Within HSE12s, GaNiZr₄ in P4/mcc is found to have a volume of 19.4 Å³/atom. A neutral As vacancy in PrFe4As12 in Im-3 (34-atom cell, from the pure elements) was studied in MACE-MPA-0+D3(BJ) (machine-learned potential), where its defect formation energy equals 2.98 eV. A Ga_Cd center in Cs₂CdI₄ (caesium tetraiodocadmate) in P2₁/m (substituted fraction x = 1/4) was studied in TASK, where its net spin moment of the cell equals 1.004 μB and its largest spin moment on one atom equals 0.374 μB. Within DFT-r2SCAN, a vanadium atom occupying a Mn lattice site in MnZrGe₂ in P4/nmm (substituted fraction x = 1/8) (remark: doubtful: the reference from which the result counts may be unsound) is found to have a substitution energy of -0.71 eV.